Calculated properties

Formula	Method	Remark	Log10 of the high-pressure rate constant in s⁻¹ (200 °C)	Log10 of the high-pressure rate constant in s⁻¹ (300 °C)	Log10 of the high-pressure rate constant in s⁻¹ (400 °C)
gas-phase reaction In(NMe2) → InH + MeN=CH2	transition-state theory on r2SCAN-D4//PBE0-D3(BJ)	not checked against measurements; the saddle lies below the separated products	0.0	2.4	4.1